First-principles data

formula & space group & method & result \\
\hline
tetragonal LaZnSbO & P4/nmm & DFT-r2SCAN & heat of formation -1.95 eV per atom \\
KFeO2 & Pna21 & DFT-PBE & magnetic moment 0.00 Bohr magnetons per atom \\
orthorhombic Mn$_{2}$NiSi$_{6}$ & Cmmm & DFT-r2SCAN & K$_{0}$ 149 GPa \\
cubic perovskite RbTaO$_{3}$ & - & DFT-PBE & G 124.7 GPa; tensile modulus 305 GPa \\